DFT results

Crystal & Symmetry & Case & Method & Remark & Substitutional energy [eV] \\
\hline
Ba3Ru2NiO9 & P-3m1, no. 164 & Mn-for-Ru substitution, 1/4 substitution & DFT (r2SCAN) & not the ground state & -1.54 \\
tetragonal SiS2 & I-42d, no. 122 & In-for-Si substitution, 1/16 substitution & vdW-DF-cx & doubtful: it includes the strain energy of another functional's geometry & 1.85 \\
ZrTi4N5 & I4/m, no. 87 & O-for-N substitution (next to 5 Ti and 1 Zr), 1/15 substitution & MACE-MPA-0 (machine-learned potential) & - & -1.75 \\
BiInO3 & R3c, no. 161 & Ga-for-In substitution, 1/8 substitution & r2SCAN+SOC & doubtful: it includes the strain energy of another functional's geometry & -0.33 \\
ilmenite-type ZnGeO3 & R-3 & Zr substituting for Zn, 1 in 8 & MS-PBEl & doubtful: it includes the strain energy of another functional's geometry & -2.44 \\
YIrZn & P31m, no. 157 & Cu-for-Zn substitution, 1/9 substitution & DFT (PBEsol) & - & 0.61 \\
YAgS2 & P2_12_12_1, no. 19 & Br-for-S substitution (site 2 of 2), 1/16 substitution & DFT (PBEsol) & - & 0.83 \\
D03 Fe3Al & - & Nb-for-Fe substitution (next to 4 Al and 4 Fe), 1/24 substitution & hybrid DFT (HSE06) & doubtful: it includes the strain energy of another functional's geometry & 0.02 \\
wurtzite InN & P6_3mc, no. 186 & Hf-for-In substitution, 1/18 substitution & hybrid DFT (HSE06) & doubtful: it includes the strain energy of another functional's geometry & -3.48 \\
hexagonal Ga2S3 & P61 & Se substituting for Ga (site 1 of 2), 1 in 12 & DFT (r2SCAN) & - & 3.65 \\
SrCaNb2O6 & I-42m, no. 121 & Bi-for-Ca substitution, 1/4 substitution & SG4 & doubtful: it includes the strain energy of another functional's geometry & 5.38 \\
YRh2NiB & P2/m, no. 10 & O-for-B substitution, 1/6 substitution & DFT (PBEsol) & - & 1.69 \\
Hf4ZrCu & P4/mmm, no. 123 & Ta-for-Zr substitution, 1/4 substitution & PET-OMat-S (machine-learned potential) & - & 0.39 \\
MgIr4Zn2Ga & P4/mmm, no. 123 & Pb-for-Ga substitution, 1/4 substitution & hybrid DFT (HSE06) & doubtful: it includes the strain energy of another functional's geometry & 2.16 \\
CV2 & P-3m1, no. 164 & Sn-for-vanadium substitution, 1/18 substitution & DFT (PBEsol) & - & 3.00 \\
PtNiCu2Al6 & Cm, no. 8 & Mn-for-Pt substitution, 1/4 substitution & r2SCAN+rVV10 & doubtful: it includes the strain energy of another functional's geometry & 2.45 \\